Calculated properties

With r²SCAN+rVV10, we obtain for a surface O atom (bonded to 2 Zr, and to Co of the adsorbate; level with the adsorbate-free surface's top heavy atom) beside reacted dicobalt hexacarbonyl tert-butylacetylene (rearranged) on clean m-ZrO₂(1̄11) (coverage 0.75 per nm²) (remark: other products may be lower) a shortest bond length O-Zr of 2.06 Å, a longest bond length O-Zr of 2.08 Å and a bond length O-Co (to the adsorbate) of 1.95 Å.